{"formula": "CoFeTi₂Sb₂", "sg": "I-42d", "xc": "PET-OMat-S (machine-learned potential)", "C44 [GPa]": 43.32, "polycrystalline Poisson's ratio ν (Hill average)": 0.309, "aggregate compressional wave velocity V_P [km/s]": 5.210, "isotropic aggregate V_S [km/s]": 2.738, "θ_D^el [K]": 352.7}
{"formula": "CoFe₂B₂", "sg": "P4/mbm", "xc": "PET-OMat-S (machine-learned potential)", "C44 [GPa]": 187.3, "polycrystalline Poisson's ratio ν (Hill average)": 0.282, "aggregate compressional wave velocity V_P [km/s]": 7.224, "isotropic aggregate V_S [km/s]": 3.983, "θ_D^el [K]": 648.3}
{"formula": "BaMgAu2", "sg": "R-3m", "xc": "MACE-MPA-0 (machine-learned potential)", "C44 [GPa]": 17.49, "polycrystalline Poisson's ratio ν (Hill average)": 0.285, "aggregate compressional wave velocity V_P [km/s]": 2.736, "isotropic aggregate V_S [km/s]": 1.500, "θ_D^el [K]": 164.8}
{"formula": "Co₂YP₂", "sg": "P4/nmm", "xc": "SevenNet-0 (machine-learned potential)", "C44 [GPa]": 26.01, "polycrystalline Poisson's ratio ν (Hill average)": 0.382, "aggregate compressional wave velocity V_P [km/s]": 5.822, "isotropic aggregate V_S [km/s]": 2.540, "θ_D^el [K]": 354.7}
{"formula": "Y2GaTe", "sg": "R-3m", "xc": "PET-OMAD-S (machine-learned potential)", "C44 [GPa]": 55.92, "polycrystalline Poisson's ratio ν (Hill average)": 0.296, "aggregate compressional wave velocity V_P [km/s]": 4.151, "isotropic aggregate V_S [km/s]": 2.234, "θ_D^el [K]": 249.3}
{"formula": "CaKRbH₄", "sg": "I4mm", "xc": "PET-OMAD-S (machine-learned potential)", "C44 [GPa]": 13.77, "polycrystalline Poisson's ratio ν (Hill average)": 0.189, "aggregate compressional wave velocity V_P [km/s]": 4.416, "isotropic aggregate V_S [km/s]": 2.736, "θ_D^el [K]": 331.8}
{"formula": "InGa4Bi", "sg": "P6/mmm", "xc": "PET-OMat-S (machine-learned potential)", "remark": "doubtful: it relaxed to a cell whose proportions differ from the given one's by over 8%", "C44 [GPa]": 7.14, "polycrystalline Poisson's ratio ν (Hill average)": 0.399, "aggregate compressional wave velocity V_P [km/s]": 2.936, "isotropic aggregate V_S [km/s]": 1.204, "θ_D^el [K]": 141.9}
{"formula": "ScHfCu", "sg": "I4mm", "xc": "PET-MAD-S 1.6 (machine-learned potential)", "C44 [GPa]": 58.52, "polycrystalline Poisson's ratio ν (Hill average)": 0.295, "aggregate compressional wave velocity V_P [km/s]": 4.033, "isotropic aggregate V_S [km/s]": 2.174, "θ_D^el [K]": 271.5}
{"formula": "RhAl4Ge", "sg": "I41/amd", "xc": "MACE-MPA-0 (machine-learned potential)", "C44 [GPa]": 40.13, "polycrystalline Poisson's ratio ν (Hill average)": 0.329, "aggregate compressional wave velocity V_P [km/s]": 5.551, "isotropic aggregate V_S [km/s]": 2.805, "θ_D^el [K]": 358.4}
{"formula": "La2PTe", "sg": "R3m", "xc": "PET-OMat-S (machine-learned potential)", "C44 [GPa]": 41.74, "polycrystalline Poisson's ratio ν (Hill average)": 0.271, "aggregate compressional wave velocity V_P [km/s]": 4.175, "isotropic aggregate V_S [km/s]": 2.342, "θ_D^el [K]": 247.4}
{"formula": "Pt₃Mg₅", "sg": "I4/mcm", "xc": "PET-OMat-S (machine-learned potential)", "C44 [GPa]": 2.39, "polycrystalline Poisson's ratio ν (Hill average)": 0.409}
{"formula": "Hg₅S₂Te₃", "sg": "I-4m2", "xc": "DFT (PBEsol)", "C44 [GPa]": 16.18, "polycrystalline Poisson's ratio ν (Hill average)": 0.375, "aggregate compressional wave velocity V_P [km/s]": 2.877, "isotropic aggregate V_S [km/s]": 1.285, "θ_D^el [K]": 137.9}